Compound	Symmetry	Theory	V/N [Å^3/atom]
K2AgLaBr6	P21/c	r2SCAN+rVV10	32.7
ScCuAs2	P4/nmm	DFT-r2SCAN	16.9
Hf2Mn	P-3m1	DFT-r2SCAN	19.4
C15H17N3O5	P2_1	r2SCAN+rVV10	9.0
C16H20S2	C222_1	r2SCAN+rVV10	8.5
Fe2NbBr8	C2/m	r2SCAN+U+rVV10	29.7
FePt3Cu	C2/c	DFT-r2SCAN	14.1
PdCd2In	P6_3/mmc	DFT-r2SCAN	20.2
Na2Np2O7	C2/m	r2SCAN+U	14.2
NaLiBa2Br6	P2_1/c	r2SCAN+rVV10	30.0
Hf2RuRh	Pmma	DFT-r2SCAN	17.0
CaMg30NiO32	P4/mmm	r2SCAN+U	9.4